We ran PBEsol on r2SCAN+rVV10 geometries on a free-standing (111) film of 8 cation layers cut from non-polar orthorhombic (Pbcn) Hf0.5Zr0.5O2 (indexed on a 4.9 × 5.7 × 5.2 Å cell, Hf and Zr in alternate planes, bare) (remark: not checked against measurements) and found that its energy of the uncleaved crystal above the bulk monoclinic phase (space group P21/c) is 146.2 meV per cation.

When a freestanding ZrO2 membrane with (011) faces and 8 cation layers, derived from the polar oIII polymorph (Pca2_1) (P ∥ c, 1 × (O → NH) per face, 38 Å² cell) is calculated with PBEsol on r2SCAN+rVV10 geometries (remark: not checked against measurements), the energy of the uncleaved crystal above the bulk monoclinic phase (space group P21/c) is 52.3 meV per cation.

When a freestanding HfO2 membrane with (111) faces and 10 cation layers, derived from the polar oIII polymorph (Pca2_1) (polar along c, both faces bare) is calculated with r2SCAN on r2SCAN+rVV10 geometries (remark: not checked against measurements), the energy of the uncleaved crystal above the bulk monoclinic phase (space group P21/c) is 61.7 meV per cation and the vacuum level difference between the polar faces (positive minus negative) is -4.67 eV.